Computed values

At the transition-state theory on rev-vdW-DF2//r2SCAN+rVV10 level, bis(ethylcyclopentadienyl)ruthenium adsorbed on a full inhibitor layer of 1,2,4-triazole (bound by triazole + OH* → C2H2N3* + H2O; 3.4 per nm²), less one molecule per cell, on a-SiO2 with an OH site density of 4.1 sites/nm² (10 Pa gas pressure, 1.45 nm² cell) (remark: not checked against measurements; one patch of a glass that a learned potential made; the slab has a lower form; with estimated vibrations) shows a log10(equilibrium coverage) of the molecularly adsorbed species at 250 °C, as a fraction of sites and with reactions neglected of -7.0.
According to HSE06 on r2SCAN+rVV10 geometries, vacancy-compensated Sr-doped Pca2₁ HfO2, Sr on 3.12% of cation sites and vacancies on 1.56% of O sites (σ = 0, Hf31SrO63 SQS (one configuration), homogeneous P reversal through P4_2/nmc) (remark: not checked against measurements) has an energy barrier to polarisation reversal, ΔE_b of 68.6 meV per formula unit.